DFT results

ditungsten boride in #140, uniaxial [100] strain of +1.5%; PET-OMAD-S (machine-learned potential); ΔE vs. the undeformed cell: 3.361 meV per atom; stress along the uniaxial loading direction (positive for tension): 5.819 GPa
SrAlInSnO6 in #146, -2% (11-20) biaxial strain; DFT-PBEsol; ΔE vs. the undeformed cell: 7.558 meV per atom; average of the two in-plane principal stresses (tension taken as positive): -4.334 GPa
ordered PbS0.6Se0.4 in #166, uniaxial [0001] strain of -3%; optB88-vdW; ΔE vs. the undeformed cell: 4.046 meV per atom; stress along the uniaxial loading direction (positive for tension): -1.431 GPa
2H-Si0.5Ge0.5, [11-20]–[0001] shear strain: +1.2%; rSCAN; ΔE vs. the undeformed cell: 0.512 meV per atom; stress in shear: 0.608 GPa
NiPtCu8 in #83, (001) biaxial strain, ε∥ = +1.6%, ε⊥ = 0; EAM (force field); ΔE vs. the undeformed cell: 4.899 meV per atom; average of the two in-plane principal stresses (tension taken as positive): 3.787 GPa
magnesium telluride in #216, uniaxial [001] strain of +1%; DFT (LDA); ΔE vs. the undeformed cell: 0.241 meV per atom; stress along the uniaxial loading direction (positive for tension): 0.238 GPa
TaIrSi in #216, uniaxial [111] strain of -4.5%; DFT-PBEsol; ΔE vs. the undeformed cell: 33.26 meV per atom; stress along the uniaxial loading direction (positive for tension): -13.67 GPa
NaAg4Br5 in I4/mmm, -0.8% biaxial strain in the (001) plane; MACE-MPA-0 (machine-learned potential); ΔE vs. the undeformed cell: 0.492 meV per atom; average of the two in-plane principal stresses (tension taken as positive): -0.397 GPa